When an N atom (in C9H24HfN3; bonded to 2 C and Hf; accepting an H bond from N) of the adsorbed product of the step N-H* + Hf(NEtMe)4 → N-Hf(NEtMe)3* + HNEtMe on α-cristobalite SiO2(101) surface with 4.9 NH2 groups per nm² (areal coverage of 0.61 per square nanometer) is calculated with r2SCAN ΔSCF on r2SCAN+rVV10 geometries (remark: not checked against measurements; one of several forms of this termination; the surface is metastable, as it has a lower form; the product may have lower forms), the N 1s BE shift with respect to N attached to 2 C and one Hf in gas-phase tetrakis(ethylmethylamino)hafnium is -0.74 eV, the initial-state term ΔE_init of the N 1s binding-energy shift from N with 2 C and one Hf as nearest neighbours in Hf(NEtMe)4 vapour is -0.18 eV and the final-state contribution to the N 1s core-level shift relative to N bonded to 2 C and Hf in gas-phase Hf(NEtMe)4 is -0.56 eV.